{"compound": "Mg6ZnGa2", "space_group": "Immm", "method": "r2SCAN", "average Bader volume of Mg [Å³]": 8.8, "average Bader volume of Zn [Å³]": 47.3, "average Bader volume of Ga [Å³]": 50.1}
{"compound": "La3Sc2Ga3O12 garnet", "method": "r2SCAN", "formation energy per atom [eV atom⁻¹]": -3.2}
{"compound": "C9H15N9OZn", "space_group": "Cc", "method": "r²SCAN+rVV10", "Zn-site Vzz [×10²¹ V/m²]": 4.25, "Zn quadrupolar asymmetry parameter ηQ": 0.97, "Zn quadrupolar coupling magnitude [MHz]": 12.5, "Zn NQR frequency ν_NQR (highest line) [MHz]": 3.34, "O-site Vzz [×10²¹ V/m²]": -12.7, "O quadrupolar asymmetry parameter ηQ": 0.61}
{"compound": "monoclinic Mg2MnPd3", "space_group": "C2/m", "method": "r2SCAN", "formation energy per atom [eV atom⁻¹]": -0.6}
{"compound": "monoclinic Fe3Ir", "space_group": "P2/m", "method": "r²SCAN + SOC", "MAE/V [MJ/m³]": 2.05, "magneto-crystalline anisotropy energy E_MCA [meV per magnetic atom]": 0.22, "μ₀H_K [T]": 2.4, "magnetic hardness parameter": 0.74, "upper bound on (BH)_max [kJ/m³]": 941, "μ₀M_spin [T]": 2.17}
{"compound": "orthorhombic Ca2SnO4", "space_group": "Cmce", "method": "r2SCAN", "energy above the convex hull [meV atom⁻¹]": 79, "cohesive energy (E_coh) [eV atom⁻¹]": 5.34, "crystal density [g/cm³]": 4.60, "ΔHf (incl. SOC) [eV atom⁻¹]": -2.650}
{"compound": "rhombohedral Ba3Sb2O8", "space_group": "R-3m", "method": "r2SCAN", "average Bader volume of Ba [Å³]": 23.8, "average Bader volume of Sb [Å³]": 12.5, "average Bader volume of O [Å³]": 16.5}
{"compound": "tetragonal Sc2Mg2Ag2AuZn", "space_group": "P-4m2", "method": "r2SCAN", "real part of the dielectric function at 633 nm": -5.5, "imaginary part of the dielectric function at 633 nm": 8.3}
{"compound": "trigonal LaAgMo2O8", "space_group": "P-3m1", "method": "r2SCAN", "me* [mₑ]": 4.50}
{"compound": "chalcopyrite CuGaS2", "method": "r2SCAN", "Cu-site Vzz [×10²¹ V/m²]": 0.84, "Cu quadrupolar asymmetry parameter ηQ": 0.00, "Cu quadrupolar coupling magnitude [MHz]": 4.44, "Cu NQR frequency ν_NQR (highest line) [MHz]": 2.22, "Ga-site Vzz [×10²¹ V/m²]": -0.43, "Ga quadrupolar asymmetry parameter ηQ": 0.00}
{"compound": "monoclinic Cs3YTh2S6", "space_group": "C2/m", "method": "r²SCAN+rVV10", "Y-site Vzz [×10²¹ V/m²]": 1.29, "Y quadrupolar asymmetry parameter ηQ": 0.04, "Th-site Vzz [×10²¹ V/m²]": 11.8, "Th quadrupolar asymmetry parameter ηQ": 0.01, "Th quadrupolar coupling magnitude [MHz]": 887, "Th NQR frequency ν_NQR (highest line) [MHz]": 266}
{"compound": "trigonal RbNpVCl6", "space_group": "P-31c", "method": "r²SCAN+U+rVV10 shifted to the HSE06 gap", "ordinary index no at 589 nm (E ⊥ c)": 1.70, "index of refraction for c-polarized light (589 nm)": 1.65}